DFT results

formula & symmetry & case & theory & result & experiment \\
\hline
rhombohedral B$_{12}$Bi & R-3m, rhombohedral & no spin & r2SCAN+rVV10 & average volume per atom 9.9 Å³ per atom & - \\
KRuO3 & R-3m & - & r2SCAN & magnetic moment per atom 0.00 μ_B/atom & - \\
SrSb2O4 & C2 & - & r2SCAN+rVV10 & density 5.22 g/cm³; decomposition energy ΔE$_d$ (compound minus competing phases) 145 meV atom⁻¹; cohesive energy 4.62 eV per atom & - \\
FeB-type HfB & - & - & r2SCAN & density 12.18 g/cm³; cohesive energy 7.10 eV per atom; density of states at the Fermi energy 0.377 per eV per atom & density 12.19 g/cm³ (orthorhombic, theoretical density) \\